Calculated properties

strontium gold zinc germanide (SrAuZnGe₂) [I-4m2] by DFT (r2SCAN) → density of states at the Fermi level with spin-orbit coupling 0.23 per eV per atom
intermetallic Ti₂TaW [Imma] by DFT (r2SCAN) → 3d orbital population per Ti atom (occupied states) 2.9, barycentre of the filled part of the Ti 3d band referenced to the Fermi energy -1.26 eV, 5d orbital population per Ta atom (occupied states) 4.2, barycentre of the filled part of the Ta 5d band referenced to the Fermi energy -1.90 eV, 5d orbital population per W atom (occupied states) 5.1, barycentre of the filled part of the W 5d band referenced to the Fermi energy -2.02 eV
gold indium germanide (Au₈In₂Ge) [Immm] by DFT (r2SCAN) → 4s orbital population per Ge atom (occupied states) 1.8, barycentre of the filled part of the Ge 4s band referenced to the Fermi energy -8.07 eV, 4p orbital population per Ge atom (occupied states) 2.9, barycentre of the filled part of the Ge 4p band referenced to the Fermi energy -3.93 eV
TeCl [C2/m] by r2SCAN+rVV10 shifted to the HSE06 gap → calculated blueshift of the absorption onset from the bandgap 0.54 eV, photon energy at which the direct absorption coefficient reaches 10 μm⁻¹ 2.60 eV, absorption coefficient at 589 nm from direct transitions 1.3 per μm, maximum theoretical PV efficiency for a 0.5-micrometer-thick absorber (direct absorption only) 18.5 %
C₁₁H₁₇NO [C2] by r2SCAN+rVV10 → magnitude of C_Q(N) 5.15 MHz, highest nuclear quadrupole resonance frequency of nitrogen 3.89 MHz
neptunium tin chloride (NpSn₂Cl₈) [C2/m] by r2SCAN+rVV10 → net magnetization 0.11 T
intermetallic Ca₃Pd₂Ag₇ [R-3m] by DFT (r2SCAN) → formation energy per atom -0.29 eV/atom
potassium cerium chloride (KCeCl₅) [C2/c] by hybrid DFT (HSE06) → calculated electronic band gap 2.90 eV